crystal  case  theory  remark  result
aqueous-phase reaction in which the HO2⁻ anion oxidizes the Si-H bond of a SiH(SiH3)2-H cluster used to model silicon  additional explicit waters: none, etchant: 1 mol/L, oxidation mechanism: stepwise  r2SCAN-D4/SMD//B3LYP-D4  this method missed its lab check; with so few waters the barrier may be far off  Gibbs energy barrier at 25 °C (largest rise from the reactants or any minimum reached first) 22.5 kJ/mol; log10 of the Eyring rate per bond in s⁻¹ (25 °C, 1 mol/L of etchant) 8.9
polar orthorhombic (Pca21) ZrO2 with Al on 12.5% of the cation sites and compensating vacancies on 3.12% of the O sites  (111) thin film, in-plane biaxial strain +2%, one Zr28Al4O62 quasirandom supercell, homogeneous ferroelectric switching with the path passing through the tetragonal polymorph  HSE06 on r2SCAN+rVV10 geometries  not checked against measurements; the polar phase is strongly distorted; the tetragonal structure is distorted; the reversed state isn't stable  barrier to reach the tetragonal phase 7.5 meV per formula unit